Simulation summary

An O atom (bonded to 2 In and 2 Zn; to 2 In and 1 Zn without the defect; 3.69 Å from the defect) at an O vacancy holding two H (charge +2; as one H on metal and a hydroxyl; the missing O was bonded to 2 In and 2 Zn; nearest metals In at 2.0 Å, Zn at 2.5 Å, In at 2.8 Å, Zn at 3.1 Å and Zn at 3.5 Å) in amorphous phase of In-Ga-Zn-O with 1:1:2 cation stoichiometry was studied in LAK on r²SCAN geometries (remark: such values missed their lab check; a learned potential made the glass), where its electric quadrupole coupling constant C_Q of the O-17 nucleus equals 2.33 MHz. Within DFT-r2SCAN, an O atom (bonded to 4 In at 2.11 to 2.50 Å) in a-InGaZnO4 (low density, 5.24 g/cc) (sample 2, generated by quenching, no defect introduced) (remark: such values missed their lab check; a learned potential made the glass) is found to have an electric quadrupole coupling constant C_Q of the O-17 nucleus of 3.15 MHz and a quadrupolar asymmetry of 0.55.